Calculated properties

W (wolfram) (space group Im-3m, cubic), ordered alloy with nickel at a site fraction x = 1/16 on the tungsten sublattice, neutral W15Ni cell of symmetry Pm-3m, in tension along [100], other stresses relaxed by r²SCAN -> ε_trans along [010] at ε_axial = +13.5% -4.3 %, ε_trans along [010] at ε_axial = +15% -4.9 %, ε_trans along [010] at ε_axial = +17.5% -5.9 %
IrO2 (iridium dioxide) (space group P4_2/mnm, tetragonal), rutile-type structure, in tension along [110], other stresses relaxed by r²SCAN -> lateral strain ε_lat normal to the plane containing the load axis and [001] at 1% longitudinal tensile strain 0.0 %, lateral strain ε_lat normal to the plane containing the load axis and [001] at 2.5% longitudinal tensile strain -0.1 %, lateral strain ε_lat normal to the plane containing the load axis and [001] at 5% longitudinal tensile strain -0.1 %, lateral strain ε_lat normal to the plane containing the load axis and [001] at 7.5% longitudinal tensile strain -0.2 %, lateral strain ε_lat normal to the plane containing the load axis and [001] at 10% longitudinal tensile strain -0.2 %, lateral strain ε_lat normal to the plane containing the load axis and [001] at 12.5% longitudinal tensile strain -0.3 %
TiN (titanium mononitride) (space group Fm-3m, cubic), ordered alloy with tantalum at a site fraction x = 1/8 on the titanium sublattice, neutral Ti7TaN8 cell of symmetry Fm-3m, in tension along [100], other stresses relaxed by r²SCAN -> ε_trans along [010] at ε_axial = +15% -2.2 %, ε_trans along [010] at ε_axial = +17.5% -2.5 %
Si (space group P63/mmc), hexagonal-diamond structure, in tension along [10-10], other stresses relaxed by r²SCAN -> ε_trans along [-12-10] at ε_axial = +15% -2.7 %, ε_trans along [-12-10] at ε_axial = +17.5% -3.1 %, ε_trans along [-12-10] at ε_axial = +20% -3.9 %, ε_trans along [-12-10] at ε_axial = +22.5% -4.9 %, ε_trans along [-12-10] at ε_axial = +25% -5.9 %, ε_trans along [-12-10] at ε_axial = +27.5% -6.9 %
VSi2 (vanadium disilicide) (space group P6_222, hexagonal), C40 structure, in tension along [2-1-10], other stresses relaxed by r²SCAN (remark: run without spin, though a magnetic state lies lower at the highest stress) -> lateral strain ε_lat normal to the plane containing the load axis and [0001] at 15% longitudinal tensile strain -0.7 %, lateral strain ε_lat normal to the plane containing the load axis and [0001] at 17.5% longitudinal tensile strain -0.8 %, lateral strain ε_lat normal to the plane containing the load axis and [0001] at 20% longitudinal tensile strain -0.7 %, lateral strain ε_lat normal to the plane containing the load axis and [0001] at 22.5% longitudinal tensile strain -0.6 %
In2O3 (indium sesquioxide) (space group Ia-3, cubic), bixbyite-type structure, in tension along [111], other stresses relaxed by r²SCAN -> ε_trans along [2-1-1] at ε_axial = +13.3% -3.4 %, ε_trans along [2-1-1] at ε_axial = +15% -3.7 %, ε_trans along [2-1-1] at ε_axial = +17.5% -3.9 %
Ru (ruthenium metal) (space group P6_3/mmc, hexagonal), ordered alloy with zinc at a site fraction x = 1/16 on the ruthenium sublattice, neutral Ru15Zn cell of symmetry P-6m2, in tension along [0001], other stresses relaxed by r²SCAN (remark: run without spin, though a magnetic state lies lower at the highest stress) -> ε_trans along [2-1-10] at ε_axial = +1% -0.3 %, ε_trans along [2-1-10] at ε_axial = +2.5% -0.6 %, ε_trans along [2-1-10] at ε_axial = +5% -1.1 %, ε_trans along [2-1-10] at ε_axial = +7.5% -1.5 %, ε_trans along [2-1-10] at ε_axial = +10% -2.0 %, ε_trans along [2-1-10] at ε_axial = +12.5% -2.4 %
LiF (lithium fluoride) (space group Fm-3m, cubic), in tension along [111], other stresses relaxed by r²SCAN (remark: past the first instability in r2SCAN) -> lateral strain ε_lat normal to the plane containing the load axis and [1-10] at 32.5% longitudinal tensile strain 0.8 %, lateral strain ε_lat normal to the plane containing the load axis and [1-10] at 35% longitudinal tensile strain 1.2 %, lateral strain ε_lat normal to the plane containing the load axis and [1-10] at 37.5% longitudinal tensile strain 1.7 %, lateral strain ε_lat normal to the plane containing the load axis and [1-10] at 40% longitudinal tensile strain 2.2 %, lateral strain ε_lat normal to the plane containing the load axis and [1-10] at 42.5% longitudinal tensile strain 2.6 %, lateral strain ε_lat normal to the plane containing the load axis and [1-10] at 45% longitudinal tensile strain 3.3 %
NbC (niobium(IV) carbide) (space group Fm-3m, cubic), in tension along [111], other stresses relaxed by r²SCAN -> ε_trans along [1-10] at ε_axial = +1% -0.3 %, ε_trans along [1-10] at ε_axial = +2.5% -0.6 %, ε_trans along [1-10] at ε_axial = +5% -1.1 %, ε_trans along [1-10] at ε_axial = +7.5% -1.7 %, ε_trans along [1-10] at ε_axial = +10% -2.1 %
Rh (metallic rhodium) (space group Fm-3m, cubic), in tension along [211], other stresses relaxed by r²SCAN (remark: run without spin, though a magnetic state lies lower at the highest stress) -> lateral strain ε_lat normal to the plane containing the load axis and [01-1] at 1% longitudinal tensile strain -0.2 %, lateral strain ε_lat normal to the plane containing the load axis and [01-1] at 2.5% longitudinal tensile strain -0.5 %, lateral strain ε_lat normal to the plane containing the load axis and [01-1] at 5% longitudinal tensile strain -1.1 %, lateral strain ε_lat normal to the plane containing the load axis and [01-1] at 7.5% longitudinal tensile strain -1.6 %
RuSi (ruthenium monosilicide) (space group Pm-3m, cubic), in compression along [110], other stresses relaxed by r²SCAN (remark: run without spin, though a magnetic state lies lower at the highest stress) -> transverse strain perpendicular to the loading direction and to [001] at 0.8% compressive strain 0.5 %, transverse strain perpendicular to the loading direction and to [001] at 2% compressive strain 1.2 %, transverse strain perpendicular to the loading direction and to [001] at 4% compressive strain 2.3 %, transverse strain perpendicular to the loading direction and to [001] at 6% compressive strain 3.4 %, transverse strain perpendicular to the loading direction and to [001] at 8% compressive strain 4.5 %
PtAl2 (platinum dialuminide) (space group Fm-3m, cubic), fluorite-type structure, under a constant hydrostatic pressure of 8 GPa, in tension along [100], other stresses relaxed, stress and strain counted from the hydrostatic state by r²SCAN (remark: past the first instability in r2SCAN) -> lateral strain ε_lat normal to the plane containing the load axis and [010] at 55% longitudinal tensile strain -13.9 %, lateral strain ε_lat normal to the plane containing the load axis and [010] at 57.5% longitudinal tensile strain -14.2 %, lateral strain ε_lat normal to the plane containing the load axis and [010] at 60% longitudinal tensile strain -14.5 %, lateral strain ε_lat normal to the plane containing the load axis and [010] at 62.5% longitudinal tensile strain -14.9 %, lateral strain ε_lat normal to the plane containing the load axis and [010] at 65% longitudinal tensile strain -15.3 %